Computed values

r²SCAN+rVV10 predicts that the band of the rock of CH3 bonded to C (mixed with the C-C stretch of CH2 bonded to C and Si; wag of CH2 bonded to C and Si; the lower in wavenumber of 2 such; one mode per cell) at the reacting site before the step O-H* + O-Si(nPr)Cl2* → (O)2Si(nPr)Cl* + HCl (earlier: Si(nPr)Cl3 binds at O-H and loses Cl as HCl) on amorphous SiO2 with a surface OH density of 4.1 nm⁻² (1.5 nm² surface cell) (remark: such values missed their lab check in r2SCAN+rVV10; one small patch, and a learned potential made the glass) has a vibrational frequency in the harmonic approximation of 1074 cm-1.

r²SCAN+rVV10 predicts that the band of the symmetric C-H stretch of CH3 bonded to Si (3 modes per cell) at the reacting site after the step O-H* + SiMe3(NMe2) → O-SiMe3* + HNMe2 on amorphous InGaZnO4 with a surface OH density of 6.9 nm⁻² (1.2 nm² surface cell) (remark: such values missed their lab check in r2SCAN+rVV10; one small patch, and a learned potential made the glass; the product may have lower forms) has an intensity-weighted band center in the harmonic approximation of 2991 cm-1, an anharmonic vibrational frequency in the Morse approximation of 2863 cm-1 and a harmonic frequency of the deuterated isotopologue (D replacing H) of 2151 cm-1.

r²SCAN+rVV10 predicts that a gain peak (mostly the antisymmetric C-H stretch of CH3 bonded to N; the highest in wavenumber of 3 such) in the infrared difference spectrum (after less before, reacting groups only, field normal to the surface, 20 cm-1 line width) of the step N-H* + Hf(NMe2)4 → N-Hf(NMe2)3* + HNMe2 on AlN(10-10), with one NH2 on each top Al and one H on each top N (0.9 nm² cell) (remark: noisy force constants; the product may have lower forms) has a vibrational frequency in the harmonic approximation of 3055 cm-1.

r²SCAN+rVV10 predicts that the band of the C-H stretch of CH2 bonded to two C (the 2nd highest in wavenumber of 3 such; one mode per cell) at the reacting site after the step Ru(EtCp)2 → C14H17Ru* + H* (Ru(EtCp)2 dissociates at a C-H bond of an ethyl's CH3) on (2×2)-O/Ir(111), 0.25 ML in fcc hollow sites (1.0 nm² surface cell) (remark: such values missed their lab check in r2SCAN+rVV10; the product may have lower forms) has a vibrational frequency in the harmonic approximation of 2825 cm-1, an anharmonic vibrational frequency in the Morse approximation of 2658 cm-1 and a harmonic frequency of the deuterated isotopologue (D replacing H) of 2066 cm-1.

PBEsol at r²SCAN's lattice predicts that the complex formed by Al incorporated on the Hf sublattice and Si incorporated on the Hf sublattice (Al_Hf–Si_Hf) in ordered Hf0.5Zr0.5O2 (No. 7) (polar orthorhombic phase, Hf and Zr in alternate (001) planes, charge -1, C1 symmetry, local vibrational mode: the 3rd highest of 3) (remark: its lab check passed, but had no case like this) has a vibrational frequency in the harmonic approximation of 813 cm-1.

GGA-PBEsol predicts that the band of the Si-H stretch of SiH bonded to two Cl and Si (one mode per cell) at the reacting site after the step SiH2Cl2(g) → SiHCl2* + H* (at an adatom and the nearest rest atom (bare Si and bare Si)) on clean Si(111)-2×2 with adatoms (1.5 nm² surface cell) (remark: the product may have lower forms) has a vibrational frequency in the harmonic approximation of 2150 cm-1.

GGA-PBEsol gives the band of the rock of CH3 bonded to C (mixed with the Mo-N stretch of N bonded to C and Mo; the highest in wavenumber of 4 such; one mode per cell) at the reacting site after the step N-H* + Mo(NtBu)2(NMe2)2 → N-Mo(NtBu)2(NMe2)* + HNMe2 on β-Si3N4(0001) with NH2 and NH coverages of 6.0 and 6.0 nm⁻² (1.5 nm² surface cell) (remark: such values missed their lab check in r2SCAN+rVV10; the product may have lower forms) a vibrational frequency in the harmonic approximation of 1132 cm-1.

rev-vdW-DF2 gives the band of the umbrella of CH3 bonded to C (one mode per cell) at the reacting site after the step O-H* + Si(nPr)Cl3 → O-Si(nPr)Cl2* + HCl on hydroxylated α-Al2O3(0001) (15.3 bridging OH/nm²) (1.4 nm² surface cell) (remark: such values missed their lab check in r2SCAN+rVV10; the product may have lower forms) a vibrational frequency in the harmonic approximation of 1357 cm-1.